Computed values

Compound	Symmetry	System	Theory	Remark	¹⁷⁷Hf isotropic hyperfine parameter a_iso [MHz]	Dipolar ¹⁷⁷Hf hyperfine coupling constant T (A∥ = a_iso + 2T) [MHz]
baddeleyite-type HfO2	-	Zr at the Hf position adjacent to Al at the Hf position, charge 0, spin 1/2, about C1 symmetry, nucleus: Hf with 7 O at 2.04 to 2.29 Å, 2.29 Å from the atom with the most spin	PBEsol on HSE06 geometries	a lower, rearranged state exists; the isotropic part lacks core polarization	-12.3	-0.48
HfZrO4	Pc	H interstitial defect adjacent to Ta at the Hf position, polar orthorhombic phase, Hf and Zr in alternate (001) planes, charge +1, spin 1/2, about C1 symmetry, nucleus: Hf with 7 O at 2.08 to 2.21 Å and 1 H at 2.44 Å, 3.85 Å from the atom with the most spin	r2SCAN on HSE06 geometries	hardly checked against measurements for such a metal; this charge is never the stable one; the isotropic part lacks core polarization	2.98	0.40